{"compound": "amorphous Ga-Zn oxide (Ga:Zn = 2:1)", "system": "O atom (bonded to 2 Ga and 1 Zn; 3.20 Å from the defect) (the lower in shift of 2 such) at an O vacancy (charge +2; the missing O was bonded to 3 Ga; nearest metals Ga at 1.9 Å, Ga at 1.9 Å, Ga at 2.1 Å, Ga at 3.2 Å and Zn at 3.5 Å)", "method": "r2SCAN meta-GGA", "remark": "not checked against measurements; a learned potential made the glass; includes a lasting rearrangement of the glass; without the cell's charged background, about 0.2 eV higher per unit of positive charge; with the core hole its sign may differ", "initial-state O 1s binding energy relative to the average for oxygen in the defect-free film [eV]": -0.26, "O 1s binding energy shift without final-state effects, relative to the same atom in the absence of the defect [eV]": -0.11}